DFT results

compound, space group, method, remark, result
HoTmAg2Te4, Cmm2, r²SCAN+rVV10 shifted to the HSE06 gap, 4f levels left out, calculated absorption onset relative to the band gap 0.53 eV; photon energy at which the direct absorption coefficient reaches 10 μm⁻¹ 2.56 eV; coefficient of direct absorption for 589 nm light 2.6 per μm; ideal PCE at 0.5 μm absorber thickness (direct transitions only) 19.0 %
Na6ZrO5, I4mm, DFT (r2SCAN), -, Zr 4d orbital occupancy per atom 1.9; band center ε_4d − E_VBM of occupied Zr states -2.40 eV; O 2p orbital occupancy per atom 5.2; band center ε_2p − E_VBM of occupied O states -1.42 eV